| Formula | Space group | Theory | Result |
|---|---|---|---|
| Al₅CaLa₃O₁₀Si₆Th₄Zn | R3m, no. 160 | r2SCAN | ρ 5.87 g/cc; energy above the convex hull of competing phases 68 meV per atom; cohesion energy 6.05 eV per atom; Fermi-level density of states 0.06 per eV per atom |
| WFeSn | F-43m | r2SCAN | ρ 11.93 g/cc; energy above the convex hull of competing phases 326 meV per atom; cohesion energy 4.97 eV per atom |